Computed values

r2SCAN on HSE06 geometries run on 4H-SiC [P63mc], boron–phosphorus complex (B_{C}–P_{Si}), 4H polytype, charge +1, spin 1/2, on the quasi-cubic site of C and the quasi-cubic site of Si, about C1 symmetry, nucleus: Si with 3 C at 1.87 to 1.90 Å and 1 B at 2.02 Å, 2.02 Å from the atom with the most spin finished: net spin on the atom (in its Voronoi cell) = 0.058 electrons
DD-PBE0 on HSE06 geometries run on zinc blende GaP [F-43m], gallium antisite on the phosphorus site (Ga_{P}), charge +1, spin 3/2, about Td symmetry, nucleus: P with 4 Ga at 2.34 to 2.37 Å, 3.88 Å from the atom with the most spin, mean of 12 alike (remark: the ground state is unsure) finished: net spin on the atom (in its Voronoi cell) = 0.060 electrons
DD-PBE0 on HSE06 geometries run on rutile TiO2 [P42/mnm], technetium at the titanium position (Tc_{Ti}), charge -1, spin 1, about D2h symmetry, nucleus: Tc with 6 O at 2.00 to 2.05 Å, part of the defect and with the most spin finished: net spin on the atom (in its Voronoi cell) = 1.631 electrons
PBEsol on HSE06 geometries run on monoclinic HfO2 [P21/c], scandium–zirconium complex (Sc_{Hf}–Zr_{Hf}), charge 0, spin 1/2, about C1 symmetry, nucleus: Hf with 7 O at 2.03 to 2.21 Å, 2.14 Å from the atom with the most spin finished: net spin on the atom (in its Voronoi cell) = -0.010 electrons
r2SCAN on HSE06 geometries run on HfZrO4 [Pc], Ga on Hf's site next to interstitial H, polar orthorhombic phase, Hf and Zr in alternate (001) planes, charge +1, spin 1/2, about C1 symmetry, nucleus: Zr with 7 O at 2.04 to 2.28 Å, 2.14 Å from the atom with the most spin (remark: a lower, rearranged state exists) finished: net spin on the atom (in its Voronoi cell) = -0.008 electrons
PBEsol on HSE06 geometries run on A-type La2O3, fluorine–vacancy complex (F_{O}–V_{O}), charge -1, spin 1, on the O site with 6 La at a mean 2.73 Å and the O site with 4 La at a mean 2.39 Å, about Cs symmetry, nucleus: La with 6 O at 2.31 to 2.75 Å and 1 F at 2.93 Å, 3.71 Å from the atom with the most spin finished: net spin on the atom (in its Voronoi cell) = 0.105 electrons
PBEsol on HSE06 geometries run on monoclinic ZrO2, chlorine–strontium complex (Cl_{O}–Sr_{Zr}), charge -2, spin 1/2, on the O site with 3 Zr at a mean 2.09 Å, about C1 symmetry, nucleus: Cl with 2 Zr at 2.45 to 2.49 Å, 2 O at 2.60 to 2.68 Å and 1 Sr at 2.74 Å, part of the defect, 2.49 Å from the atom with the most spin finished: net spin on the atom (in its Voronoi cell) = 0.012 electrons
DD-PBE0 on HSE06 geometries run on zinc blende GaAs, manganese at the gallium position (Mn_{Ga}), charge 0, spin 2, about C3v symmetry, nucleus: Ga with 4 As at 2.44 to 2.46 Å, 4.01 Å from the atom with the most spin, mean of 3 alike finished: net spin on the atom (in its Voronoi cell) = 0.009 electrons
r2SCAN on HSE06 geometries run on low quartz (SiO2), tin–copper complex (Sn_{Si}–Cu_{i}), charge 0, spin 1/2, about C1 symmetry, nucleus: Sn with 4 O at 1.96 to 2.11 Å, part of the defect and with the most spin (remark: this charge is never the stable one) finished: net spin on the atom (in its Voronoi cell) = 0.443 electrons
r2SCAN on HSE06 geometries run on rutile GeO2 [P42/mnm], silicon–vacancy complex (Si_{Ge}–V_{Ge}), charge -2, spin 1, about C1 symmetry, nucleus: O with 2 Ge at 1.77 to 1.78 Å, 2.91 Å from the atom with the most spin finished: net spin on the atom (in its Voronoi cell) = 0.037 electrons
DD-PBE0 on HSE06 geometries run on cubic Y2O3 [Ia-3], Al on Y's site next to Hf on Y's site, charge 0, spin 1/2, on the Y site with 6 O at a mean 2.28 Å and the Y site with 6 O at a mean 2.28 Å, about C1 symmetry, nucleus: Y with 6 O at 2.26 to 2.35 Å, 3.8 Å from the atom with the most spin finished: net spin on the atom (in its Voronoi cell) = 0.121 electrons
DD-PBE0 on HSE06 geometries run on diamond cubic Si [Fd-3m], Se on Si's site next to interstitial Cl, charge 0, spin 1/2, about Cs symmetry, nucleus: Se with 3 Si at 2.41 to 2.47 Å and 1 Cl at 2.69 Å, part of the defect, 2.46 Å from the atom with the most spin (remark: probably depends on the cell's size; sensitive to the k-mesh) finished: net spin on the atom (in its Voronoi cell) = 0.037 electrons
HSE06 run on zinc blende Si0.5Ge0.5, zinc interstitial defect (Zn_{i}), an ordered alloy, charge +1, spin 1/2, about Td symmetry, nucleus: Si with 4 Ge at 2.40 Å, 7.22 Å from the atom with the most spin, mean of 4 alike finished: net spin on the atom (in its Voronoi cell) = 0.001 electrons, net s spin on the atom (in its PAW sphere) = 0.001 electrons
r2SCAN on HSE06 geometries run on diamond-cubic Ge [Fd-3m], interstitial Mn, at the measured lattice, charge +2, spin 5/2, about Td symmetry, nucleus: Ge with 4 Ge at 2.45 to 2.53 Å and 1 Mn at 2.88 Å, 2.88 Å from the atom with the most spin, mean of 6 alike finished: net spin on the atom (in its Voronoi cell) = 0.032 electrons
PBEsol on HSE06 geometries run on tetragonal ZrSiO4 [I41/amd], yttrium–yttrium complex (Y_{Zr}–Y_{Zr}), charge -1, spin 1/2, about Cs symmetry, nucleus: Si with 4 O at 1.58 to 1.68 Å, 1.68 Å from the atom with the most spin finished: net spin on the atom (in its Voronoi cell) = -0.007 electrons
DD-PBE0 on HSE06 geometries run on beta-Si3N4 [P63/m], Hf on Si's site next to a vacancy of N, charge -2, spin 1/2, on the N site with 3 Si at a mean 1.74 Å, about Cs symmetry, nucleus: Hf with 3 N at 2.06 to 2.07 Å, part of the defect and with the most spin finished: net spin on the atom (in its Voronoi cell) = 0.456 electrons
PBEsol on HSE06 geometries run on wurtzite AlN, sulfur at the nitrogen position (S_{N}), charge 0, spin 1/2, about Cs symmetry, nucleus: Al with 4 N at 1.86 to 1.90 Å, 4.99 Å from the atom with the most spin, mean of 2 alike finished: net spin on the atom (in its Voronoi cell) = 0.012 electrons
r2SCAN on HSE06 geometries run on wurtzite GaN [P63mc], scandium–vacancy complex (Sc_{Ga}–V_{N}), charge +2, spin 1/2, about Cs symmetry, nucleus: Sc with 3 N at 2.02 to 2.05 Å, part of the defect and with the most spin finished: net spin on the atom (in its Voronoi cell) = 0.192 electrons
PBEsol on HSE06 geometries run on sinoite (Si2N2O), cobalt at the silicon position (Co_{Si}), charge 0, spin 5/2, about C1 symmetry, nucleus: Si with 1 O at 1.62 Å and 3 N at 1.71 to 1.73 Å, 3.06 Å from the atom with the most spin finished: net spin on the atom (in its Voronoi cell) = 0.021 electrons
r2SCAN on HSE06 geometries run on cubic C [Fd-3m], magnesium-vacancy complex (Mg_{C}–V_{C}), charge -3, spin 1/2, about Ci symmetry, nucleus: C with 3 C at 1.49 to 1.51 Å and 1 Mg at 2.07 Å, with the most spin, mean of 2 alike finished: net spin on the atom (in its Voronoi cell) = 0.204 electrons
DD-PBE0 on HSE06 geometries run on alpha-Al2O3, calcium–germanium complex (Ca_{Al}–Ge_{Al}), charge +1, spin 1/2, about C1 symmetry, nucleus: Al with 6 O at 1.80 to 2.01 Å, 1.99 Å from the atom with the most spin finished: net spin on the atom (in its Voronoi cell) = -0.008 electrons
PBEsol on HSE06 geometries run on zinc blende InP, silicon at the phosphorus position (Si_{P}), charge 0, spin 1/2, about Cs symmetry, nucleus: P with 4 In at 2.56 to 2.57 Å, 4.2 Å from the atom with the most spin, mean of 2 alike (remark: sensitive to the k-mesh) finished: net spin on the atom (in its Voronoi cell) = 0.043 electrons